Computed values

a mean-field microkinetic model on r2SCAN+rVV10//rev-vdW-DF2 (worse than guessing on published processes) predicts that thermal ALD of Ir on Ir(111) from Ir(CH2CHCHCH2)Cp, then O3, then H2 (doses: 10 Pa for 2 s then 100 Pa for 10 s then 100 Pa for 10 s, with 5 s purges) (remark: this model missed its lab check; the model has no sink for the precursor's carbon, so any that stays limits growth; no growth of Ir; that may be false, as this functional puts deposition too far uphill; not yet steady) has a net Ir GPC at 100 °C of 0.089 atoms/nm².